DFT results

crystal  system  functional  isotropic ¹⁴N hfcc [MHz]  ¹⁴N dipolar HFCC A_dip (A∥ = A_iso + 2A_dip) [MHz]  ¹⁴N NQCC [MHz]  atomic spin population (Voronoi partitioning) [electrons]
aluminum nitride  substitutional Re impurity at the Al site, charge +2, spin 1, about C3v symmetry, nucleus: N with 3 Al at 1.96 Å and 1 Re at 1.97 Å, 1.97 Å from the atom with the most spin  PBEsol on HSE06 geometries  -1.42  -1.76  1.28  0.138